DFT results

atomic Ru adsorbed on Ru(0001) precovered with 1.9 C6H6 per nm², A = 1.59 nm² by r2SCAN+rVV10//rev-vdW-DF2 (remark: the same calculation in rev-vdW-DF2 missed its lab check on clean surfaces) -> ΔEf (reference: Ru(s)) 1.61 eV
BHOH on Mo(321) by optB88-vdW//rev-vdW-DF2 (remark: the same calculation in rev-vdW-DF2 missed its lab check) -> formation energy relative to BH3(g), H2O(g) and H2(g) -3.15 eV